Simulation summary

Within LAK, ordered InSb0.2As0.8 (No. 139) (remark: doubtful: it includes the strain energy of another functional's geometry) is found to have a formation energy of 0.0 eV/atom.
Within rev-vdW-DF2, Ba3C (No. 67) is found to have a formation energy of 0.5 eV/atom.
Nb2HfN (No. 129) was studied in PET-OMAD-S (machine-learned potential), where its formation energy equals -0.9 eV/atom.
Within HSE06, AgScO2 (No. 156) is found to have a formation energy of -2.3 eV/atom.
Within PET-OMat-S (machine-learned potential), MgAgZn2S4 (Ama2) is found to have a formation energy of -0.7 eV/atom.
Within MS1, BeSnMg2Se4 (No. 12) (remark: doubtful: it includes the strain energy of another functional's geometry) is found to have a formation energy of -0.7 eV/atom.
Within TPSS, Fe2Rh5Pt (I4/mmm) (remark: doubtful: it includes the strain energy of another functional's geometry) is found to have a formation energy of -0.1 eV/atom.
Within RPA@r²SCAN, AuNiNb6 (No. 200) is found to have a formation energy of -0.1 eV/atom.